PW6B95-D3(BJ)//ωB97X-D3(BJ) run on pre-reaction complex for the gas-phase abstraction reaction Hf(CH₃O)₄ + Cl → Hf(CH₃O)₃(HCHO) + HCl, doublet (remark: not checked against measurements) finished: H_rel (298 K, separated reactants as zero) = -89.5 kJ/mol
ωB97M-V//ωB97X-D3(BJ) run on reactant complex of the gas-phase reaction Mo(MeCp)(CO)(NO) + SiH(OSiH3)3 → MoH(Si(OSiH3)3)(MeCp)(CO)(NO), singlet; second reactant: a molecular model of a hydride; surface modeled: silica (remark: not checked against measurements) finished: H_rel (298 K, separated reactants as zero) = -162.4 kJ/mol
PBE0-D3(BJ)//ωB97X-D3(BJ) run on pre-reaction complex of the gas-phase protolysis Al(CH₃)₃ + (CH₃)₂NNH₂ → Al(CH₃N(CH₃)NH)(CH₃)₂ + CH₄, singlet (remark: not checked against measurements) finished: H_rel (298 K, separated reactants as zero) = -109.2 kJ/mol
PW6B95-D3(BJ)//ωB97X-D3(BJ) run on reactant complex of the gas-phase ligand exchange Sc(Me-amd)Cp2 + AlH3 → ScH(Me-amd)Cp + AlH2Cp, singlet; Me-amd: N,N'-dimethylacetamidinate (remark: not checked against measurements) finished: H_rel (298 K, separated reactants as zero) = -159.7 kJ/mol